DFT results

C$_8$H$_{10}$N$_2$O$_6$ (No. 1), at 3 GPa / evGW0@r²SCAN / theoretical smallest direct gap 5.489 eV
TlAlPo2 (I4/mcm) / HSE06 / theoretical smallest direct gap 0.705 eV / median energy of the optical transitions 3.697 eV